1. ordered ZnS₀.₆Se₀.₄ (R3m, #160), +1.5% shear strain between [11-20] and [1-100]: GGA-PBEsol hole eff. mass (directional harmonic avg.) 0.353 mₑ, strain energy E_s 0.454 meV atom⁻¹, shearing stress (τ) 0.472 GPa
2. Li2Co3VO8 (R-3m): WC (remark: doubtful: it includes the strain energy of another functional's geometry) enthalpy of formation -1.66 eV/atom
3. NbTiZr₂N₄ (Pmmm, #47): MACE-MPA-0 (machine-learned potential) (remark: without LO-TO splitting) highest phonon wavenumber at q = 0 (without LO–TO splitting) 533 cm⁻¹
4. Co₂Ge (Pnma, #62), -2% biaxial strain in the (010) plane: vdW-DF2 magnetization M 0.34 μB/atom